Calculated properties

a-InGaZnO<sub>4</sub> (cooling rate 270 K/ps), O atom (bonded to 1 In and 2 Zn; 2.70 Å from the defect) at an O vacancy (charge 0; the missing O was bonded to 1 In, 1 Ga and 1 Zn; nearest metals Zn at 1.3 Å, Ga at 2.0 Å, In at 2.4 Å, Ga at 3.2 Å and Ga at 3.5 Å) | HSE06 on r2SCAN geometries (remark: such values missed their lab check; a learned potential made the glass) | electric quadrupole coupling constant C_Q of the O-17 nucleus 4.57 MHz